Computed values

compound & system & functional & remark & average Mo–O(carboxyl) bond length [Å] & d_avg(Mo=O) [Å] & average Mo–Ow bond distance [Å] & nHB donated to outer-shell waters & number of hydrogen bonds accepted from outer-sphere water molecules \\
\hline
water-solvated [MoO₂(C₃H₃O₄)₂(H₂O)] complex & octahedral, singlet, ligand bound by 3 carboxyl O, protonated at carboxyl O ×2; ligand, in any protonation state: malonate & B3LYP-D4/C-PCM with 12 explicit outer waters & a species often fell apart among outer waters & 2.072 & 1.696 & 2.257 & 3 & 5 \\